With r2SCAN, we obtain for Ga8Pt3Sr3 (C2/m) a free-carrier plasma frequency of 3.44 eV, a root mean square (RMS) electron velocity on the Fermi surface of 5.46 ×10⁵ m/s, a resistivity–mean free path product (ρλ) of 24.4 ×10⁻¹⁶ Ω m², a smallest intraband plasma frequency of 2.26 eV, a maximum plasma energy ħω_p of 4.57 eV and a product of bulk resistivity and mean free path (ρ_0λ) along the optimal axis of 14.0 ×10⁻¹⁶ Ω m².
With r2SCAN, we obtain for LaY2In9 (P4/mmm) a free-carrier plasma frequency of 5.45 eV, a root mean square (RMS) electron velocity on the Fermi surface of 7.80 ×10⁵ m/s, a resistivity–mean free path product (ρλ) of 14.1 ×10⁻¹⁶ Ω m², a smallest intraband plasma frequency of 5.40 eV, a maximum plasma energy ħω_p of 5.54 eV and a product of bulk resistivity and mean free path (ρ_0λ) along the optimal axis of 14.1 ×10⁻¹⁶ Ω m².
Calculations on Mg2ZrAg (P4/mmm) with r2SCAN yield a free-carrier plasma frequency of 3.98 eV, a root mean square (RMS) electron velocity on the Fermi surface of 5.23 ×10⁵ m/s, a resistivity–mean free path product (ρλ) of 17.4 ×10⁻¹⁶ Ω m², a smallest intraband plasma frequency of 3.36 eV, a maximum plasma energy ħω_p of 4.25 eV and a product of bulk resistivity and mean free path (ρ_0λ) along the optimal axis of 15.5 ×10⁻¹⁶ Ω m².
Calculations on Mo2Ta (I4/mmm) with r2SCAN yield a free-carrier plasma frequency of 6.88 eV, a root mean square (RMS) electron velocity on the Fermi surface of 8.90 ×10⁵ m/s, a resistivity–mean free path product (ρλ) of 9.57 ×10⁻¹⁶ Ω m², a smallest intraband plasma frequency of 6.31 eV, a maximum plasma energy ħω_p of 7.15 eV and a product of bulk resistivity and mean free path (ρ_0λ) along the optimal axis of 8.86 ×10⁻¹⁶ Ω m².
With r2SCAN, we obtain for AuSrAs (P63/mmc) a free-carrier plasma frequency of 1.25 eV, a root mean square (RMS) electron velocity on the Fermi surface of 6.93 ×10⁵ m/s, a resistivity–mean free path product (ρλ) of 237 ×10⁻¹⁶ Ω m², a smallest intraband plasma frequency of 0.43 eV, a maximum plasma energy ħω_p of 1.51 eV and a product of bulk resistivity and mean free path (ρ_0λ) along the optimal axis of 170 ×10⁻¹⁶ Ω m².
With r2SCAN, we obtain for In4LaCa5 (P4/mmm) a free-carrier plasma frequency of 3.95 eV, a root mean square (RMS) electron velocity on the Fermi surface of 5.09 ×10⁵ m/s, a resistivity–mean free path product (ρλ) of 19.1 ×10⁻¹⁶ Ω m², a smallest intraband plasma frequency of 1.64 eV, a maximum plasma energy ħω_p of 4.69 eV and a product of bulk resistivity and mean free path (ρ_0λ) along the optimal axis of 14.1 ×10⁻¹⁶ Ω m².
Calculations on La6AlTe2 (P-62m) with r2SCAN+rVV10 yield a free-carrier plasma frequency of 2.09 eV, a root mean square (RMS) electron velocity on the Fermi surface of 2.72 ×10⁵ m/s, a resistivity–mean free path product (ρλ) of 32.4 ×10⁻¹⁶ Ω m², a smallest intraband plasma frequency of 1.63 eV, a maximum plasma energy ħω_p of 2.81 eV and a product of bulk resistivity and mean free path (ρ_0λ) along the optimal axis of 18.9 ×10⁻¹⁶ Ω m².
Calculations on Sc3PtSn3 (C2/m) with r2SCAN yield a free-carrier plasma frequency of 2.31 eV, a root mean square (RMS) electron velocity on the Fermi surface of 2.91 ×10⁵ m/s, a resistivity–mean free path product (ρλ) of 29.6 ×10⁻¹⁶ Ω m², a smallest intraband plasma frequency of 1.76 eV, a maximum plasma energy ħω_p of 2.66 eV and a product of bulk resistivity and mean free path (ρ_0λ) along the optimal axis of 22.6 ×10⁻¹⁶ Ω m².
With r2SCAN, we obtain for CuAgOS (P21/m) a free-carrier plasma frequency of 3.40 eV, a root mean square (RMS) electron velocity on the Fermi surface of 3.61 ×10⁵ m/s, a resistivity–mean free path product (ρλ) of 18.2 ×10⁻¹⁶ Ω m², a smallest intraband plasma frequency of 2.15 eV, a maximum plasma energy ħω_p of 4.42 eV and a product of bulk resistivity and mean free path (ρ_0λ) along the optimal axis of 12.9 ×10⁻¹⁶ Ω m².
With r2SCAN, we obtain for Zn2CuHf (F-43m) a free-carrier plasma frequency of 5.79 eV, a root mean square (RMS) electron velocity on the Fermi surface of 7.98 ×10⁵ m/s and a resistivity–mean free path product (ρλ) of 11.8 ×10⁻¹⁶ Ω m².
With r2SCAN, we obtain for Ga6Cu6Zr (Immm) a free-carrier plasma frequency of 5.00 eV, a root mean square (RMS) electron velocity on the Fermi surface of 7.82 ×10⁵ m/s, a resistivity–mean free path product (ρλ) of 16.3 ×10⁻¹⁶ Ω m², a smallest intraband plasma frequency of 4.85 eV, a maximum plasma energy ħω_p of 5.23 eV and a product of bulk resistivity and mean free path (ρ_0λ) along the optimal axis of 15.1 ×10⁻¹⁶ Ω m².
Calculations on Pt2Pd3Fe (Cmmm) with r2SCAN yield a free-carrier plasma frequency of 5.65 eV, a root mean square (RMS) electron velocity on the Fermi surface of 5.09 ×10⁵ m/s, a resistivity–mean free path product (ρλ) of 9.39 ×10⁻¹⁶ Ω m², a smallest intraband plasma frequency of 5.20 eV, a maximum plasma energy ħω_p of 6.36 eV and a product of bulk resistivity and mean free path (ρ_0λ) along the optimal axis of 7.48 ×10⁻¹⁶ Ω m².
Calculations on Zn15Cu2Y2 (R-3m) with r2SCAN yield a free-carrier plasma frequency of 4.13 eV, a root mean square (RMS) electron velocity on the Fermi surface of 5.15 ×10⁵ m/s, a resistivity–mean free path product (ρλ) of 16.2 ×10⁻¹⁶ Ω m², a smallest intraband plasma frequency of 3.92 eV, a maximum plasma energy ħω_p of 4.52 eV and a product of bulk resistivity and mean free path (ρ_0λ) along the optimal axis of 13.6 ×10⁻¹⁶ Ω m².
With r2SCAN, we obtain for Hg2Rb5F12 (C2/m) a free-carrier plasma frequency of 0.79 eV, a root mean square (RMS) electron velocity on the Fermi surface of 1.56 ×10⁵ m/s, a resistivity–mean free path product (ρλ) of 134 ×10⁻¹⁶ Ω m², a smallest intraband plasma frequency of 0.19 eV, a maximum plasma energy ħω_p of 1.27 eV and a product of bulk resistivity and mean free path (ρ_0λ) along the optimal axis of 54.5 ×10⁻¹⁶ Ω m².
Calculations on RuOF (P41212) with r2SCAN yield a free-carrier plasma frequency of 0.27 eV, a root mean square (RMS) electron velocity on the Fermi surface of 1.68 ×10⁵ m/s, a smallest intraband plasma frequency of 0.23 eV and a maximum plasma energy ħω_p of 0.32 eV.
Calculations on ZnMn2C (R3m) with r2SCAN yield a free-carrier plasma frequency of 3.35 eV, a root mean square (RMS) electron velocity on the Fermi surface of 3.99 ×10⁵ m/s, a resistivity–mean free path product (ρλ) of 18.5 ×10⁻¹⁶ Ω m², a smallest intraband plasma frequency of 2.47 eV, a maximum plasma energy ħω_p of 3.71 eV and a product of bulk resistivity and mean free path (ρ_0λ) along the optimal axis of 15.4 ×10⁻¹⁶ Ω m².